Computed values

We ran r²SCAN with independent particles and HSEsol's gap, at 589 nm on tetragonal SnCdRb2S4 [No. 121] (gap: own, wavelength: 589, thickness: 500) and found that its refractive index at 589 nm, if that lies below the direct gap is 2.25 and its birefringence at 589 nm, if that lies below the direct gap is 0.196. When monoclinic PdMgSr [No. 14] is calculated with r²SCAN, the net magnetic moment is 0.0 μB/atom. When cubic Cu3Nd3Sb4 [No. 220] is calculated with r²SCAN+rVV10, the shear modulus is 56 GPa and the Young's modulus is 137 GPa. We ran strained cells' levels (r²SCAN, without spin-orbit coupling) on cinnabar (HgS) and found that its electrons' deformation potential is 1.8 eV. When orthorhombic CdGaO4B [No. 37] is calculated with r²SCAN, the shear modulus is 27 GPa and the Young's modulus is 76 GPa. We ran r²SCAN on tetragonal Na2CsBN2 [No. 139] and found that its shear modulus is 23 GPa and its Young's modulus is 58 GPa. When triclinic In3AsTe6 [No. 2] is calculated with r²SCAN+rVV10, the net magnetic moment is 0.0 μB/atom. When monoclinic ZrO2 [P21/c] is calculated with phonons at Γ and the response to a field (r²SCAN), the static permittivity, as AMSET was given it is 20.1 and the polar phonon's effective energy is 83 meV. We ran r²SCAN on MAB phase Mn2AlB2 [Cmmm] and found that its resistivity times mean free path is 14.0 10⁻¹⁶ Ω m², its resistivity times mean free path, along the best axis is 13.0 10⁻¹⁶ Ω m², its resistivity times mean free path, along the worst axis is 16.1 10⁻¹⁶ Ω m² and its spin polarisation of the current, negative for the minority spin is 0.00 %. We ran r²SCAN+rVV10 on monoclinic OsSbS(100) [No. 14] and found that its surface energy is 1.7 J/m2. We ran perturbation theory (r²SCAN) on monoclinic Mg5CaO6 [No. 12] (temperature: 900, bands: hse06, carriers: electrons, doping: 19) and found that its electronic permittivity, as AMSET was given it is 3.2. We ran r²SCAN+rVV10 on orthorhombic GaHo3Te2 [No. 71] and found that its volume is 27 Å³/atom. We ran r²SCAN+U, with HSE06's ε∞ on tetragonal V2CoNa2O7 [No. 113] and found that its highest vibration at Γ, with the longitudinal shift is 991 cm⁻¹. We ran a constant relaxation time in r²SCAN with spin-orbit coupling on tetragonal SnK [No. 142] (temperature: 600, doping: 19) and found that its Seebeck coefficient with 10¹⁹ electrons per cm³ at 600 K from the bands alone is -471 μV/K and its Seebeck coefficient with 10¹⁹ holes per cm³ at 600 K from the bands alone is 382 μV/K. When CuGa2AsS2 [I-4m2] is calculated with HSE06+D3, the net magnetic moment is 0.0 μB/atom. We ran r²SCAN+rVV10 on monoclinic ordered SnTe0.5S0.5(010) [No. 6] and found that its surface energy is 0.3 J/m2.